Computed values

| Compound | Symmetry | Theory | E_form [eV per atom] |
|---|---|---|---|
| Ga(HF₂)F₂ | No. 9 | r2SCAN+rVV10 | -2.48 |
| Ti₂AuGa | No. 123 | r²SCAN | -0.51 |
| BiGa₃O₆ | No. 36 | r²SCAN | -1.89 |
| Ba₄As₂Te | No. 122 | r2SCAN+rVV10 | -1.61 |